First-principles data

PBEsol gives the (010) surface plane of Al5Cu4Fe (space group C2/m) (4.0-Å-thick slab) a net magnetic moment μ of 0.15 Bohr magnetons per atom. rSCAN predicts that a neutral P interstitial in Al2PAs (space group R3m) (under -1% of biaxial strain in the (0001) plane ({111} on the underlying cubic axes), 28-atom cell, from the pure elements) (remark: doubtful: it includes the strain energy of another functional's geometry) has an energy of formation of 3.48 eV. PET-MAD-S 1.6 (machine-learned potential) gives the (001) surface plane of rock-salt HfN (15.9-Å-thick slab) a specific surface energy of 1.43 J/m2. PBEsol gives a two-dimensional structure of GaInSe2 (remark: doubtful) an E_vac − E_CBM of 3.67 eV. PET-OMat-S (machine-learned potential) predicts that In3GaSbP3 (space group R3m) has a ΔH_f of -0.18 eV atom⁻¹. PBE+D3(BJ) gives the (100) surface plane of AlGa4P5 (space group I-4m2) (5.8-Å-thick slab) (remark: doubtful: it includes the strain energy of another functional's geometry) a specific surface energy of 1.12 J/m2. optB88-vdW predicts that a sheet of HfTeS2 (space group P21/m) (1 layer) (remark: doubtful: it includes the strain energy of another functional's geometry) has a ΔH_f of -1.16 eV atom⁻¹. PBE predicts that the (110) surface plane of CuNi2Ir (space group Pmmm) (6.3-Å-thick slab) (remark: doubtful: it includes the strain energy of another functional's geometry) has a specific surface energy of 1.83 J/m2. PBE gives Mo2W2Te5Se3 (space group Cm) (remark: doubtful: it includes the strain energy of another functional's geometry) a ΔH_f of -0.32 eV atom⁻¹. WC gives the (11-20) surface plane of hexagonal-diamond Ge (12.0 Å thick hydrogen-passivated film) a computed smallest direct gap of 1.056 eV. PBEsol predicts that the (010) surface plane of CrSb2 (space group Pnnm) (10.3-Å-thick slab) (remark: not the ground state) has an average DOS within approximately ±0.2 eV of the Fermi level of 0.691 states/eV per atom, an electron spin polarization in an energy window around E_F of 27.44 % and a highest spin moment of any atom of 3.400 Bohr magnetons. HSE06@PBE gives the (110) surface plane of β-SiC (10.8 Å thick hydrogen-passivated film) a computed energy band gap of 2.75 eV. When bulk SiC (β (cubic, 3C), F-43m) is measured, the band gap is 2.3 eV.